DFT results

| Compound | Space group | Method | Result |
|---|---|---|---|
| Ca2PtSn | P21/m | r2SCAN meta-GGA | mean Ca Bader volume 15.7 Å^3; mean Pt Bader volume 38.3 Å^3; mean Sn Bader volume 39.6 Å^3 |
| strontium zinc platinum oxide Sr2ZnPtO6 | I4/m | r2SCAN meta-GGA | mean Sr Bader volume 15.8 Å^3; mean Zn Bader volume 8.0 Å^3; mean Pt Bader volume 10.9 Å^3; mean O Bader volume 12.2 Å^3 |
| C38H38O4 | P-1 | r2SCAN+rVV10 | mean C Bader volume 10.4 Å^3; mean H Bader volume 6.3 Å^3; mean O Bader volume 15.7 Å^3 |
| Ca-Mg-Au compound Ca2Mg3Au4 | P21/c | r2SCAN meta-GGA | mean Ca Bader volume 14.0 Å^3; mean Mg Bader volume 6.7 Å^3; mean Au Bader volume 36.3 Å^3 |
| Ti-Co compound Ti3Co2 | P4/mmm | r2SCAN meta-GGA | mean Ti Bader volume 12.0 Å^3; mean Co Bader volume 17.1 Å^3 |
| lead indium thorium telluride PbIn2ThTe4 | P2/m | r2SCAN+rVV10 | mean Pb Bader volume 27.9 Å^3; mean In Bader volume 29.8 Å^3; mean Th Bader volume 24.7 Å^3; mean Te Bader volume 42.5 Å^3 |
| lanthanum osmium oxide La3OsO7 | Cmcm | r2SCAN meta-GGA | mean La Bader volume 18.2 Å^3; mean Os Bader volume 10.9 Å^3; mean O Bader volume 13.6 Å^3 |
| lithium magnesium chloride LiMgCl3 | C2/m | r2SCAN meta-GGA | mean Li Bader volume 3.7 Å^3; mean Mg Bader volume 5.5 Å^3; mean Cl Bader volume 31.0 Å^3 |
| titanium telluride Ti3Te5 | P-1 | r2SCAN+rVV10 | mean Ti Bader volume 11.3 Å^3; mean Te Bader volume 34.7 Å^3 |
| BaSrAuSb | F-43m | r2SCAN+rVV10 | mean Ba Bader volume 27.1 Å^3; mean Sr Bader volume 20.8 Å^3; mean Au Bader volume 36.4 Å^3; mean Sb Bader volume 45.1 Å^3 |
| La3Ga5Al6 | Pmmn | r2SCAN meta-GGA | mean La Bader volume 23.3 Å^3; mean Ga Bader volume 27.1 Å^3; mean Al Bader volume 14.8 Å^3 |
| strontium yttrium aluminum oxide SrYAl3O7 | Cmm2 | r2SCAN meta-GGA | mean Sr Bader volume 16.9 Å^3; mean Y Bader volume 13.1 Å^3; mean Al Bader volume 3.5 Å^3; mean O Bader volume 16.4 Å^3 |
| Pd-Bi compound Pd13Bi3 | Amm2 | r2SCAN meta-GGA | mean Pd Bader volume 16.3 Å^3; mean Bi Bader volume 18.5 Å^3 |
| hafnium rhodium gallium boride Hf2Rh5GaB2 | P4/mbm | r2SCAN meta-GGA | mean Hf Bader volume 12.2 Å^3; mean Rh Bader volume 16.2 Å^3; mean Ga Bader volume 12.3 Å^3; mean B Bader volume 7.7 Å^3 |
| Ba-Mg-Sn compound BaMg3Sn2 | C2/m | r2SCAN meta-GGA | mean Ba Bader volume 31.2 Å^3; mean Mg Bader volume 10.3 Å^3; mean Sn Bader volume 55.5 Å^3 |
| silver rhodium fluoride AgRhF6 | P21/c | r2SCAN meta-GGA | mean Ag Bader volume 16.0 Å^3; mean Rh Bader volume 10.3 Å^3; mean F Bader volume 14.0 Å^3 |
| radium hafnium fluoride RaHfF6 | R-3m | r2SCAN meta-GGA | mean Ra Bader volume 27.1 Å^3; mean Hf Bader volume 9.7 Å^3; mean F Bader volume 15.5 Å^3 |
| rubidium potassium silver bromide RbK2AgBr5 | Cmc21 | r2SCAN+rVV10 | mean Rb Bader volume 28.7 Å^3; mean K Bader volume 22.0 Å^3; mean Ag Bader volume 20.3 Å^3; mean Br Bader volume 40.0 Å^3 |
| Ba2ScTeO6 | Fm-3m | r2SCAN meta-GGA | mean Ba Bader volume 22.1 Å^3; mean Sc Bader volume 8.3 Å^3; mean Te Bader volume 10.8 Å^3; mean O Bader volume 13.5 Å^3 |
| La5YIn3 | P63/mcm | r2SCAN meta-GGA | mean La Bader volume 28.5 Å^3; mean Y Bader volume 22.2 Å^3; mean In Bader volume 41.9 Å^3 |
| Mg-Pd-Zn compound MgPd2Zn | P4/mmm | r2SCAN meta-GGA | mean Mg Bader volume 5.2 Å^3; mean Pd Bader volume 20.2 Å^3; mean Zn Bader volume 12.9 Å^3 |
| strontium platinum bromide Sr2PtBr | P21/m | r2SCAN+rVV10 | mean Sr Bader volume 20.9 Å^3; mean Pt Bader volume 37.1 Å^3; mean Br Bader volume 39.5 Å^3 |
| Ba-Rh-Al compound BaRhAl2 | Cmcm | r2SCAN meta-GGA | mean Ba Bader volume 29.1 Å^3; mean Rh Bader volume 35.7 Å^3; mean Al Bader volume 15.4 Å^3 |
| sodium lead aluminum fluoride NaPbAlF6 | P-31c | r2SCAN meta-GGA | mean Na Bader volume 7.9 Å^3; mean Pb Bader volume 22.5 Å^3; mean Al Bader volume 3.0 Å^3; mean F Bader volume 15.6 Å^3 |